We ran HSE06 + one-dimensional multiphonon theory on a vacancy of Si next to interstitial H in 4H-SiC (P63mc) (on the quasi-cubic site of Si, net spin 1 μB at charge -2 and 0 μB at charge -3) (remark: the carrier changes its orbital on the way; such values missed their lab check badly, and real capture can be far faster) and found that its direct MPE electron capture cross section at 300 K (initial charge -2) is 1.5e-19 cm², its direct MPE electron capture cross section at 150 K (initial charge -2) is 1.3e-20 cm², its direct MPE electron capture cross section at 450 K (initial charge -2) is 4.4e-19 cm², its direct multiphonon electron capture coefficient at 300 K for the defect in charge state -2 is 2.9e-12 cm³/s and its E_σ for electron capture near 300 K, initial charge state q = -2 is 0.08 eV.
When the band of the Si-N stretch of NH bonded to two Si (mixed with the Si-N stretch of NH2 bonded to Si; one mode per cell) at the reacting site after the step N-H* + Hf(NMe2)4 → N-Hf(NMe2)3* + HNMe2 on a-Si3N4 surface model with NH2 and NH terminations (areal densities of 4.3 and 4.3 nm⁻², respectively) (cell covering 1.2 square nanometres) is calculated with rev-vdW-DF2 (remark: such values missed their lab check in r2SCAN+rVV10; one small patch, and a learned potential made the glass; the product may have lower forms), the harmonic normal-mode frequency is 860 1/cm.